DFT results

The point defect Te_Se^0 (site 2 of 2) in ordered CdSe0.75Te0.25 [P-4m2] (supercell size: 32 atoms) was studied in hybrid DFT (HSE06), where its calculated maximum bandgap in the neighbourhood of the Fermi energy equals 1.334 eV and its calculated E_gap (HOMO-LUMO) equals 1.334 eV.

Within DD-r²SCANH, the point defect Ge_Si^0 in HfGe3Si2N8 [C2/m] (supercell size: 28 atoms) is found to have a calculated maximum bandgap in the neighbourhood of the Fermi energy of 2.724 eV and a calculated E_gap (HOMO-LUMO) of 2.724 eV.

Within DFT (r2SCAN), the point defect Va_O^0 (site 2 of 4) in tavorite-type LiNiSO4F (supercell size: 32 atoms) is found to have a calculated maximum bandgap in the neighbourhood of the Fermi energy of 2.239 eV and a calculated E_gap (HOMO-LUMO) of 2.239 eV.

Within hybrid DFT (HSE06), the point defect Ga_Cd (site 2 of 2) in BeCd3S4 [I-42m] (substitution level 1/12) is found to have a calculated maximum bandgap in the neighbourhood of the Fermi energy of 2.511 eV and a calculated E_gap (HOMO-LUMO) of 0.000 eV.